DFT results

At the vdW-DF2 level, IrTaSr (100) (space group P4/nmm) (9.0 Å film) shows a work function of 2.73 eV.

At the r2SCAN meta-GGA level, Ga3AlHgSb4Te (space group Pm) shows a volume of 30.1 Å³ per atom.

According to r2SCAN+rVV10, a Cu-on-Ni substitution (Cu_Ni) (next to 4 Mn and 8 Ni) in GaNi6Mn (space group P4/mmm) (1 in 24) (remark: doubtful: it includes the strain energy of another functional's geometry) has a substitution energy of 0.26 eV.

At the HSE06 hybrid DFT level, Sn4In3AlBa4H4 (space group P3m1) shows a calculated band gap of 0.90 eV.

At the r2SCAN meta-GGA level, Y5IrRhO12 (space group C2) shows a magnetic moment of 0.16 μB per atom.

According to HSE06 hybrid DFT, Sn3RuY (100) (space group I4mm) (4.7 Å film) (remark: doubtful: the cells may differ in a second way, such as a distortion that only some of them made, so their differences needn't come from the stated change) has a work function of 4.24 eV.

According to HSE06 hybrid DFT, Zr4ScN4 (001) (space group I4/m) (6.8 Å film) has a calculated band gap of 0.00 eV.

According to HSE06 hybrid DFT, Ir2CaO6 (space group P-31m) (remark: doubtful: it includes the strain energy of another functional's geometry) has a formation energy of -1.19 eV per atom.

According to r2SCAN meta-GGA, SnPb3Se2Te2 (010) (space group Cm) (11.0 Å film) has an ionization energy of 4.60 eV.

According to r2SCAN meta-GGA, Hf5Ti3Mo6 (space group Pm) has a density of 10.75 g/cm³, a mean distance to the nearest neighbour of 2.766 Å, a lattice constant a of 7.397 Å, a lattice constant b of 4.542 Å, a lattice constant c of 7.931 Å and a β of the conventional cell of 110.8 °.

According to DFT (PBEsol), Zn substituting for Co in CoAg (space group R-3m) (1 in 16) has a density of states within about 0.4 eV of the Fermi level of 1.073 states/eV per atom, a spin polarisation near the Fermi level of -72.15 %, a net spin moment of the cell of 24.66 μB and a largest spin moment on one atom of 1.772 μB.

According to MS1, a neutral Ca vacancy defect (Vac_Ca) in Fe2CaSiP (space group I4mm) (25-atom cell) has a spin polarisation near the Fermi level of -3.94 % and a largest spin moment on one atom of 1.370 μB.

According to PBEsol+DMFT, In5FeSc (space group Pmmm) has a largest lasting moment of a d shell in the paramagnet of 1.273 μB and a largest instantaneous moment of a d shell of 2.068 μB.

According to r2SCAN meta-GGA, an Al-on-Ga substitution (Al_Ga) (5-fold site) in Ga6Pt4Ca (space group P-6m2) (1 in 18) has a substitution energy of -0.62 eV.

At the DFT (PBEsol) level, a (001)-oriented film of Co7Nb2 (about 12 Å thick) shows a density of states within about 0.2 eV of the Fermi level of 1.354 states/eV per atom, a spin polarisation near the Fermi level of -45.67 % and a largest spin moment on one atom of 1.486 μB.

According to HSE06 hybrid DFT, a neutral Al vacancy defect (Vac_Al) (next to 8 Co) in Al5Ni2PtCo2 (space group P4mm) (40-atom cell) has a density of states within about 0.4 eV of the Fermi level of 0.228 states/eV per atom.